crystal, space group, system, theory, result, experiment
Co3 Nb1, "I4/mmm, No. 139", P = 6 GPa, GGA-PBEsol, total magnetic moment per atom 0.43 Bohr magnetons per atom, "Co3 Nb1 (C15, Fd-3m) at ambient pressure: saturation moment per atom 0.128 μB"
Ge1 Mn2 Pd4 Si1, "Amm2, No. 38", (010)-layered antiferromagnetic order, r2SCAN meta-GGA, calculated E_g 0.00 eV, -
Ag1 Ga1 S3 Zn1, "Cm, No. 8", -2% biaxial strain parallel to (001), r2SCAN meta-GGA, electron effective mass m* 0.19 m_0, -
Hg2 S1 Se3 Zn2, "Pm, No. 6", -, DFT-LDA, volume 23.5 Å^3/atom, -
Co2 Si2 Y1, "I4/mmm, No. 139", P = 20 GPa, HSE12s, calculated E_g 0.00 eV, -
Al1 Co2 Ni1 Pt2, "C2/m, No. 12", spin-parallel state, PBEsol+SOC, total magnetic moment per atom 0.60 Bohr magnetons per atom, -
anti-CdI2-type dititanium monoxide, -, shear strain of +2.25% between the [0001] and [1-100] directions, r2SCAN meta-GGA, average nearest-neighbour interatomic distance 2.137 Å; shortest Ti–X distance (X in the first shell) 2.137 Å; distance from titanium to the furthest atom in its first coordination sphere 2.161 Å, -
TiIrSi, Pnma, -, DFT-LDA, calculated E_g 0.00 eV, -